GaCu$_{2}$Ag (No. 123)
functional: MACE-MPA-0 (machine-learned potential)
bulk modulus B$_{0}$: 111 GPa

Al$_{4}$Ru$_{5}$W (No. 123)
functional: PBEsol
bulk modulus B$_{0}$: 235 GPa

Hg$_{8}$Se$_{5}$Te$_{3}$ (No. 156)
functional: PET-OMAD-S (machine-learned potential)
bulk modulus B$_{0}$: 45 GPa

Al$_{5}$CuY (No. 123)
functional: PBEsol
bulk modulus B$_{0}$: 85 GPa

SnMgF$_{6}$ (No. 225)
functional: PBEsol
bulk modulus B$_{0}$: 79 GPa

Li$_{2}$KSbSe$_{4}$ (No. 121)
functional: PBEsol
bulk modulus B$_{0}$: 23 GPa

MgZn3STe3 (Pm)
functional: PET-MAD-S 1.6+D3(BJ) (machine-learned potential)
bulk modulus B$_{0}$: 49 GPa

AgCa$_{4}$As (No. 10)
functional: rVV10
bulk modulus B$_{0}$: 23 GPa